* ordered Cd₀.₁₂₅Mg₀.₈₇₅O (P3m1, No. 156): HSE06@PBE calculated band gap 2.64 eV
* ordered Mg₀.₅Zn₀.₅Se (R3m, No. 160), ε_biax = +1.6% in the (101̄0) plane: GGA-PBEsol hole mass (harmonic mean over directions) 0.328 m_e, energy relative to the unstrained cell 3.410 meV/atom, mean in-plane stress, positive in tension 1.400 GPa